Compound & Symmetry & Case & Method & Remark & Surface energy per unit area [J m⁻²] \\
\hline
ThTl$_3$ & Pm$\bar{3}$m, no. 221 & (110) slab & r²SCAN & - & 0.87 \\
TiAsTe & Immm, no. 71 & (010) slab & r²SCAN & - & 0.49 \\
CuCdAlS$_3$ & C222$_1$, no. 20 & (110) slab & r²SCAN & - & 0.50 \\
SrPd$_4$Ga$_6$ & P$\bar{6}$m2, no. 187 & (11$\bar{2}$0) slab & r²SCAN & - & 0.99 \\
AgZnGaS$_3$ & C222$_1$, no. 20 & (130) slab & r²SCAN & - & 0.46 \\
NdRu2B2(010) surface & Fddd & - & r²SCAN & - & 2.07 \\
Zn$_3$SeS$_2$ & Cc, no. 9 & (33$\bar{1}$) slab & r²SCAN & - & 0.50 \\
Cu$_2$CdSiSe$_2$S$_2$ & C2, no. 5 & (100) slab & r²SCAN & may be polar & 0.97 \\
Ca$_3$AgSn$_3$ & Imm2, no. 44 & (101) slab & r²SCAN & - & 0.76 \\
InNbO$_4$ & P2/c, no. 13 & (010) slab & r²SCAN+rVV10 & - & 1.10 \\
Si2BP & I-42d & (001) surface & r²SCAN & may be polar & 1.74 \\
Sr$_3$Sn$_5$O$_{12}$ & Ia$\bar{3}$d, no. 230 & (110) slab & r²SCAN & - & 0.37 \\
Nd(HCO$_2$)(SO$_4$)·H$_2$O & P4$_1$, no. 76 & (110) slab & r²SCAN+rVV10 & - & 0.60 \\
LiCaP & Pnma & (112) surface & r²SCAN+U & - & 0.97 \\
BaAuSn & Imm2, no. 44 & (110) slab & r²SCAN+rVV10 & - & 0.85 \\
Mg2MnPd6 & Pnma & (001) surface & r²SCAN & - & 1.58 \\
Ba3Al3N5 & P-1 & (100) surface & r²SCAN & - & 0.64 \\
CaB$_2$C$_2$ & I4/mcm, no. 140 & (001) slab & r²SCAN & may be polar & 1.88 \\
TaMo$_4$ & I4/mmm, no. 139 & (215) slab & r²SCAN & - & 3.21 \\
Sr4GeN4 & C2/c & (13-3) surface & r²SCAN & perhaps lowered by a distortion & 0.80 \\
W$_3$Co$_3$N & Fd$\bar{3}$m, no. 227 & (111) slab & r²SCAN & - & 2.68 \\
Ti5ZnGa3 & P63/mcm & (10-11) surface & r²SCAN & - & 1.91 \\
RbKSn$_2$O$_3$ & R$\bar{3}$m, no. 166 & (10$\bar{1}$7) slab & r²SCAN+rVV10 & - & 0.54 \\
Ba$_8$La & I4/mmm, no. 139 & (411) slab & r²SCAN & - & 0.36 \\
LiBaSb & P6$_3$/mmc, no. 194 & (10$\bar{1}$2) slab & r²SCAN & - & 0.58 \\
YAu$_8$Al$_4$ & I4/mmm, no. 139 & (101) slab & r²SCAN & - & 1.00 \\
HfZrO$_4$ & P2$_1$/c, no. 14 & (001) slab & r²SCAN+rVV10 & - & 1.74 \\
Ba$_2$YGaTe$_5$ & Cmc2$_1$, no. 36 & (010) slab, alternative termination & r²SCAN+rVV10 & - & 0.51 \\
HgCd2Te3 & Imm2 & (010) surface & r²SCAN+rVV10 & - & 0.31 \\
ScTe & P6$_3$/mmc, no. 194 & (10$\bar{1}$0) slab & r²SCAN+rVV10 & - & 0.74 \\
Ca$_9$Ge$_3$O$_2$ & P$\bar{3}$m1, no. 164 & (11$\bar{2}$0) slab & r²SCAN & - & 0.67 \\
TaGeH & P$\bar{6}$m2, no. 187 & (11$\bar{2}$0) slab & r²SCAN & - & 2.00 \\